DFT results

1. NiRuSi4 [R-3m, rhombohedral], at 6 gigapascals: PBEsol ΔV/V0 -3.319 %